Calculated properties

Compound; Space group; System; Method; Remark; Result
YSi; Cmcm; interstitial Y; r2SCAN + transition-state theory with r2SCAN vibrations; this method missed its lab check on diffusion in compounds; log10 of the defect diffusion coefficient along the b axis in cm²/s at 300 °C -12.9
Al3Ir; P6_3/mmc; Ir_Al-V_Al pair; RPBE + transition-state theory with r2SCAN vibrations; "the same calculation in r2SCAN missed its lab check on diffusion in compounds; a lower path may exist; a lower form of the defect may exist; the crystal distorts easily, so it may depend on the cell"; base-10 logarithm of the point-defect diffusivity (cm²/s) at 300 °C for migration within the basal plane -10.4
diplatinum silicide; I4/mmm; Si_i center; r2SCAN + transition-state theory with r2SCAN vibrations; this method missed its lab check on diffusion in compounds; base-10 logarithm of the point-defect diffusivity (cm²/s) at 300 °C for migration within the basal plane -12.4
Zr3Al; Pm-3m; interstitial Zr; r2SCAN + transition-state theory with r2SCAN vibrations; "this method missed its lab check on diffusion in compounds; its lowest form is Zr on Al's site plus Al interstitial"; base-10 logarithm of the defect diffusivity in cm²/s at 300 °C -8.9
Zr2Si; I4/mcm; Si on Zr's site paired with one Zr vacancy; r2SCAN + transition-state theory with r2SCAN vibrations; "this method missed its lab check on diffusion in compounds; its lowest form is Si vacancy plus 2 × Si on Zr's site; a lower path may exist; uses lower magnetic states in which it wasn't relaxed"; base-10 logarithm of the point-defect diffusivity (cm²/s) at 300 °C for migration within the basal plane -21.0
Rh(ads) on the CsCl-type RhAl(110) surface (Al/Rh termination); -; ideal cut; RPBE + transition-state theory with r2SCAN vibrations; "the same calculation in r2SCAN missed its lab check on pure metals' adatoms; uses lower magnetic states in which it wasn't relaxed"; "lg D_defect (D in cm²/s, 300 °C, ⊥ [001]) -9.3; base-10 logarithm of the surface mass-transport coefficient δD in cm³ s⁻¹ across [001] at 100 °C, stoichiometric material -43.6; base-10 logarithm of the surface mass-transport coefficient δD in cm³ s⁻¹ across [001] at 300 °C, stoichiometric material -31.6; base-10 logarithm of the surface mass-transport coefficient δD in cm³ s⁻¹ across [001] at 400 °C, stoichiometric material -28.3"
the Al vacancy on fcc Al(311); -; ideal cut; RPBE + transition-state theory with r2SCAN vibrations; the same calculation in r2SCAN missed its lab check on pure metals' adatoms; "log10 of the surface-defect hopping diffusivity in cm²/s at 300 °C, parallel to [0-11] -6.6; log10 of the mass-transfer surface diffusivity δ_s·D_s in cm^3/s along [0-11] at 100 °C -19.6; log10 of the mass-transfer surface diffusivity δ_s·D_s in cm^3/s along [0-11] at 300 °C -16.2; log10 of the mass-transfer surface diffusivity δ_s·D_s in cm^3/s along [0-11] at 400 °C -15.3"
Si adatom on NiSi(011) (MnP prototype, Si-terminated); -; ideal cut, lowest-energy termination; PBEsol + transition-state theory with r2SCAN vibrations; the same calculation in r2SCAN missed its lab check on pure metals' adatoms; log10 of the surface-defect hopping diffusivity in cm²/s at 300 °C, parallel to [100] -8.8
hafnium disilicide; Cmcm; Si_i center; RPBE + transition-state theory with r2SCAN vibrations; the same calculation in r2SCAN missed its lab check on diffusion in compounds; log10(D_defect,a / cm² s⁻¹) at 300 °C -8.1
CuAl(001) surface Al vacancy (C2/m, Al/Cu-terminated); -; ideal cut, lowest-energy termination, cell with β = 125°; PBEsol + transition-state theory with r2SCAN vibrations; "the same calculation in r2SCAN missed its lab check on pure metals' adatoms; its lowest form is Cu vacancy plus Cu on Al's site"; "log10 of the surface-defect hopping diffusivity in cm²/s at 300 °C, parallel to [0-10] -10.3; log10 of the surface mass-transport diffusivity δD (cm³/s) at 100 °C along [0-10], stoichiometric crystal -34.4; log10 of the surface mass-transport diffusivity δD (cm³/s) at 300 °C along [0-10], stoichiometric crystal -25.6; log10 of the surface mass-transport diffusivity δD (cm³/s) at 400 °C along [0-10], stoichiometric crystal -23.2"
W adatom on the bcc W(110) surface; -; ideal cut; RPBE + transition-state theory with r2SCAN vibrations; the same calculation in r2SCAN missed its lab check; "log10 of the surface-defect hopping diffusivity in cm²/s at 300 °C, parallel to [001] -11.0; log10 of the mass-transfer surface diffusivity δ_s·D_s in cm^3/s along [001] at 100 °C -37.9; log10 of the mass-transfer surface diffusivity δ_s·D_s in cm^3/s along [001] at 300 °C -28.3; log10 of the mass-transfer surface diffusivity δ_s·D_s in cm^3/s along [001] at 400 °C -25.6"
the Hf vacancy on Hf/Si-terminated FeB-type HfSi(110); -; ideal cut; PBEsol + transition-state theory with r2SCAN vibrations; "the same calculation in r2SCAN missed its lab check on pure metals' adatoms; another, rearranged cut of this plane is lower; this ideal face wouldn't be stable in equilibrium"; log10 of the surface-defect hopping diffusivity in cm²/s at 300 °C, parallel to [001] -33.9